DFT results

## cyclo[CCHCHCHCH] adsorbed on Mo(321)
rev-vdW-DF2 results
adsorbate net charge from Bader charge analysis: -0.84 e
ΔWF on adsorption, 1.11 nm² per adsorbate: -0.13 eV
highest adsorbate normal-mode frequency (harmonic approximation): 3122 1/cm

## NH2N on Ru(0001)
rev-vdW-DF2 results
adsorbate net charge from Bader charge analysis: -0.51 e
ΔWF on adsorption, 1.02 nm² per adsorbate: -0.84 eV
highest adsorbate normal-mode frequency (harmonic approximation): 3420 1/cm